| compound | symmetry | system | method | result |
|---|---|---|---|---|
| La-Y-Cu-Zn compound LaYCuZn | F4̄3m | using the LaYAgZn cell parameters | PET-OMat-S (machine-learned potential) | lowest zone-center optical phonon frequency (negative if imaginary) 59.35 cm-1 |
| TiGa2Al | I4/mmm | - | PET-OMat-S (machine-learned potential) | lowest zone-center optical phonon frequency (negative if imaginary) 130.6 cm-1 |
| Ag₂SbS₃ | Imm2 | - | MACE-MPA-0 (machine-learned potential) | lowest zone-center optical phonon frequency (negative if imaginary) 35.68 cm-1 |
| beryllium selenide (BeSe) | P4₂/mnm | [001] axis strained by +2%, remaining dimensions unchanged | DFT (PBEsol) | lowest zone-center optical phonon frequency (negative if imaginary) 39.68 cm-1 |
| In2Ga2S5Se | C2 | -4.5% uniaxial strain along [100], other dimensions held | DFT (r2SCAN) | lowest zone-center optical phonon frequency (negative if imaginary) 60.18 cm-1 |
| strontium aluminum oxide (Sr₂Al₂O₅) | C2/m | - | DFT (PBEsol) | lowest zone-center optical phonon frequency (negative if imaginary) 106.5 cm-1; orientationally averaged electronic relative permittivity εr,∞ 3.515; long-wavelength index of refraction (isotropic average) 1.875 |
| Pt-Zn-Ga compound PtZn₂Ga | P4/mmm | - | hybrid DFT (HSE06) | lowest zone-center optical phonon frequency (negative if imaginary) 89.41 cm-1 |
| Al₄GeO₈ | C2/m | - | MACE-MPA-0 (machine-learned potential) | lowest zone-center optical phonon frequency (negative if imaginary) 156.9 cm-1 |
| SrInGeH | P3m1 | - | hybrid DFT (HSE06) | lowest zone-center optical phonon frequency (negative if imaginary) 98.39 cm-1 |
| strontium scandium sulfide (SrSc₂S₄) | I422 | - | DFT (PBEsol) | lowest zone-center optical phonon frequency (negative if imaginary) 49.22 cm-1; orientationally averaged electronic relative permittivity εr,∞ 5.848; long-wavelength index of refraction (isotropic average) 2.418; optical anisotropy Δn (ne − no) 0.214 |
| Cd5BeS4Se2 | Pmm2 | - | DFT (r2SCAN) | lowest zone-center optical phonon frequency (negative if imaginary) 33.51 cm-1; orientationally averaged electronic relative permittivity εr,∞ 5.733; long-wavelength index of refraction (isotropic average) 2.394 |
| NaLiCd2I6 | Cm | - | PET-MAD-S 1.6 (machine-learned potential) | lowest zone-center optical phonon frequency (negative if imaginary) 19.95 cm-1 |
| BaHSBr | P6₃mc | - | r2SCAN+D3(BJ)-ATM | lowest zone-center optical phonon frequency (negative if imaginary) 40.51 cm-1; orientationally averaged electronic relative permittivity εr,∞ 3.133; long-wavelength index of refraction (isotropic average) 1.770; optical anisotropy Δn (ne − no) -0.071 |
| Cd-Y-Au-Ga compound CdYAuGa | F4̄3m | - | WC | lowest zone-center optical phonon frequency (negative if imaginary) 106.7 cm-1 |
| YScGe₂O₇ | C2 | - | DFT (PBEsol) | lowest zone-center optical phonon frequency (negative if imaginary) 79.09 cm-1; orientationally averaged electronic relative permittivity εr,∞ 3.770; long-wavelength index of refraction (isotropic average) 1.942 |
| copper gallium selenide (CuGaSe₂) | P3m1 | - | hybrid DFT (HSE06) | lowest zone-center optical phonon frequency (negative if imaginary) 47.17 cm-1 |
| WMo2 | Fd-3m | - | DFT (PBEsol) | lowest zone-center optical phonon frequency (negative if imaginary) 23.73 cm-1 |
| tungsten tantalum vanadium carbide (WTa₂V₃C₃) | P3m1 | - | DFT (PBEsol) | lowest zone-center optical phonon frequency (negative if imaginary) 62.40 cm-1; basal-plane ρe-ph at 300 K 24.59 μΩ-cm; phonon-limited resistivity along the c axis at 300 K 19.59 μΩ-cm; EPC constant λ 0.236; mean free path of electrons at 300 K 8.844 nm |
| barium magnesium bismuth oxide (Ba₂Mg₂Bi₂O) | P6₃/mmc | - | DFT (r2SCAN) | lowest zone-center optical phonon frequency (negative if imaginary) 34.08 cm-1; lattice thermal conductivity (κxx + κyy + κzz)/3 at 300 K 2.841 W m⁻¹ K⁻¹; lattice thermal conductivity κ⊥ (normal to c) at 300 K 2.956 W m⁻¹ K⁻¹; c-axis lattice thermal conductivity at 300 K 2.612 W m⁻¹ K⁻¹; directionally averaged lattice thermal conductivity at 300 K without isotope scattering 2.855 W m⁻¹ K⁻¹ |
| LaCu5 | F-43m | - | SOGGA | lowest zone-center optical phonon frequency (negative if imaginary) 93.12 cm-1 |
| Mn-Cr-Al compound MnCrAl | P4/nmm | - | hybrid DFT (HSE06) | lowest zone-center optical phonon frequency (negative if imaginary) 162.8 cm-1 |
| Ga₂NSb | Pmc2₁ | +2.4% strain applied along the [100] axis | DFT (PBEsol) | lowest zone-center optical phonon frequency (negative if imaginary) 37.27 cm-1 |
| Ni₂Cl₅F₃ | Cm | using the Pd₂Cl₅F₃ cell parameters | MACE-MPA-0 (machine-learned potential) | lowest zone-center optical phonon frequency (negative if imaginary) -31.91 cm-1 |
| Sn₃S₂Se₄ | P3̄m1 | - | r2SCAN+D3(BJ) | lowest zone-center optical phonon frequency (negative if imaginary) 18.91 cm-1 |